triclinic C17H13ClCuN2O6 [P-1]
functional: r²SCAN+rVV10
average volume of nitrogen atoms by Bader partitioning: 12.0 Å3
average volume of hydrogen atoms by Bader partitioning: 6.1 Å3
average volume of copper atoms by Bader partitioning: 10.0 Å3
average volume of carbon atoms by Bader partitioning: 10.4 Å3
average volume of oxygen atoms by Bader partitioning: 16.0 Å3
average volume of chlorine atoms by Bader partitioning: 5.4 Å3